B3 beryllium telluride, temperature: 600 by Boltzmann equation in r²SCAN+rVV10 => orientation-averaged phonon thermal conductivity at 600 K from r²SCAN Boltzmann transport calculations 40.21 W/(m·K), lattice thermal conductivity along the least conductive direction at 600 K (BTE, r2SCAN) 40.21 W/(m·K), ratio of largest to smallest principal lattice thermal conductivity at 600 K from the phonon Boltzmann equation at the r²SCAN level 1.00, average frequency-normalised phonon linewidth at 600 K (Boltzmann transport, r2SCAN) 0.70 %, ratio of coherence conductivity κ_c to total lattice thermal conductivity κ_L at 600 K (BTE with the r2SCAN functional) 0.33 %
gallium sesquitelluride (Ga2Te3) in Cc, temperature: 600 by Boltzmann equation in r²SCAN+rVV10 => orientation-averaged phonon thermal conductivity at 600 K from r²SCAN Boltzmann transport calculations 1.53 W/(m·K), lattice thermal conductivity along the least conductive direction at 600 K (BTE, r2SCAN) 1.25 W/(m·K), ratio of largest to smallest principal lattice thermal conductivity at 600 K from the phonon Boltzmann equation at the r²SCAN level 1.41, average frequency-normalised phonon linewidth at 600 K (Boltzmann transport, r2SCAN) 2.69 %, ratio of coherence conductivity κ_c to total lattice thermal conductivity κ_L at 600 K (BTE with the r2SCAN functional) 6.54 %